Computed values

formula & symmetry & case & theory & remark & result \\
\hline
tetragonal CaMnFeSi2(100) surface & I-4m2 & film thickness 3.8 Å & BLYP & doubtful: it includes the strain energy of another functional's geometry & specific surface energy 1.3 J/m^2 \\
tetragonal La5GaAl2 & I4/mcm & - & MS-B86bl & - & density of electronic states g(E) within roughly 0.4 eV on either side of the Fermi level 1.041 states/eV per atom \\
Cu2ZrF8 & I422 & (101) surface, 14.1 Å film & r2SCAN+D3(BJ)-ATM & - & specific surface energy 0.6 J/m^2 \\
BaSi2 & P6/mmm & Au substituting for Si, 4.17% Au & mBEEF & doubtful: the cells may differ in a second way, such as a distortion that only some of them made, so their differences needn't come from the stated change & density of electronic states g(E) within roughly 0.4 eV on either side of the Fermi level 0.427 states/eV per atom \\